| crystal | case | functional | remark | only stable charge state within the gap of amorphous In2O3 [e] |
|---|---|---|---|---|
| oxygen vacancy near the a-HfO2/a-In2O3 interface | 0.6 Å into the amorphous In2O3 from interface 1, at a site bonded to 1 Hf + 2 In | HSE06 | one site in one model; shallow levels aren't counted; a lower state of another sort isn't counted; a lower structure may be missing | 2 |